Calculated properties

Within DD-r2SCAN, Ru_In in cubic In₂O₃ (minimum-energy configuration at every charge state) (remark: the supercell may bias an open shell's anisotropy; not checked against measurements) is found to have a gradient of formation energy against tensile biaxial strain, (001) plane, charge +2, p-type limit (EF at VBM) of 48 meV/%, a dE_f/dε for uniaxial stress ∥ [110] (ε > 0 in tension, q = +2, EF = E_VBM, min. over orientations) of -3 meV/% and an upper limit over orientations of the formation energy vs. tensile strain slope, uniaxial stress along [110], charge +2, Fermi energy at the valence band edge of 36 meV/%.
An O atom (of a hydroxyl; neighbours Ga at 1.93 Å (which has 4 O), Zn at 2.03 Å (5 O); H at 0.968 Å; 0.97 Å from the defect) at interstitial H (charge -1; as a hydroxyl; nearest metals Ga at 2.4 Å, Zn at 2.5 Å, In at 3.1 Å, Ga at 3.4 Å and Zn at 3.6 Å) in low-density amorphous structure of InGaZnO₄ at 5.53 grams per cubic centimetre was studied in r²SCAN (remark: such values missed their lab check; a learned potential made the glass; metals trap two of the electrons, and in HSE06 such forms are almost never as stable as charge +1; includes a lasting rearrangement of the glass), where its NQCC C_Q for ¹⁷O equals -6.73 MHz and its η (EFG) equals 0.57.
A surface Si atom (bonded to 3 Si, and to Br of the adsorbate; 0.3 Å below the adsorbate-free surface's top heavy atom; one of 2 alike) beside reacted Br2 (split into 2 × Br (on Si)) on unpassivated silicon (100) in the p(2×2) tilted-dimer structure (surface concentration Γ = 0.85 nm⁻²) was studied in HSE06 ΔSCF on r2SCAN+rVV10 geometries (remark: its lab check passed, but had no case like this; other products may be lower), where its Si 2p3/2 core-electron binding energy (CEBE) from the adsorbate-free substrate's vacuum level on a scale anchored to one measured line equals 105.02 eV and its Si 2p3/2 BE shift from the substrate signal equals 0.72 eV.
The etch step (*O)3Si(CH3) + HCl(g) → (*O)3SiCl + CH4(g) (HCl replacing CH3) on α-cristobalite SiO2(101) with 4.9 Si-CH3 per nm² (1.63 nm² cell) was studied in HSE06-D3(BJ)//r2SCAN+rVV10 with a ωB97M-V cluster correction (remark: r2SCAN+rVV10 missed its lab check on barriers), where its energy barrier from the adsorbed reactants to the transition state equals 2.11 eV, its transition-state energy relative to the separated reactants equals 1.81 eV, its backward activation energy Ea,b (adsorbed products as reference) equals 2.96 eV and its overall Ea (max. rise from any state to a later one, incl. desorption) equals 2.11 eV.
Bᵢ in Ru-Al compound RuAl (Pm3̄m, no. 221) (most favorable B site, 2 Al + 4 Ru coordination, μ_B = μ(α-rhombohedral B)) was studied in r2SCAN+rVV10 on rescaled r2SCAN geometries (remark: not checked against measurements), where its E_sol (no ZPE) equals 0.89 eV.
the reaction Ir(Cp)* + H* → Ir* + CpH* on Ir(211) was studied in rev-vdW-DF2 (remark: the saddle is mainly another motion than the bond's breaking), where its length of the breaking Ir-C bond in the transition state equals 2.56 Å, its TS C···H distance (bond formation) equals 1.17 Å, its modulus of the imaginary harmonic frequency of the transition structure on a rigid slab equals 103 cm⁻¹, its q_ads(TS), net Bader charge equals -0.07 e and its ZPE correction to the forward barrier equals 0.08 eV.
Within r2SCAN + Boltzmann transport with a constant mean free path, ullmannite-type PdSbTe (DFT-r2SCAN optimised crystal structure) (remark: not checked against measurements) is found to have a transverse Lorentz-force magnetoresistance Δρ/ρ (mean over three axes, B × MFP = 100 T nm) of 1.3 %, a transverse Lorentz-force magnetoresistance Δρ/ρ (mean over three axes, B × MFP = 1000 T nm) of 47 %, a longitudinal orbital MR ratio [ρ(B) − ρ(0)]/ρ(0) at Bℓ = 100 T nm, three-axis mean of 0.81 % and a longitudinal orbital MR ratio [ρ(B) − ρ(0)]/ρ(0) at Bℓ = 1000 T nm, three-axis mean of 32 %.
Within a mean-field microkinetic model on r2SCAN+rVV10//rev-vdW-DF2 (worse than guessing on published processes), thermal ALD of Ru on Ru(0001) from Ru(C2H5)Cp(CO)2, then N2O (doses: 10 Pa for 2 s then 100 Pa for 10 s, with 5 s purges) (remark: this model missed its lab check; the model has no sink for the precursor's carbon, so any that stays limits growth; no growth of Ru, with solid C favoured; that may be false, as this functional puts deposition too far uphill) is found to have a net areal density of Ru atoms added per cycle at 200 °C of 0.00 atoms/nm² and a net areal density of Ru atoms added per cycle at 300 °C of 0.00 atoms/nm².